DFT results

Compound & System & Method & Shortest bond from adsorbate O to surface Si [Å] & Shortest O-H···F hydrogen bond length, from adsorbate H to acceptor F [Å] & Largest adsorption-induced change in C-O bond length [Å] & Largest adsorption-induced change in C-H bond length [Å] \\
\hline
EtOH adsorbed on α-quartz SiO2(0001) with 9.7 F per nm² & undissociated, 0.70 molecules/nm² & r2SCAN+rVV10 & 2.07 & 2.02 & 0.028 & -0.010 \\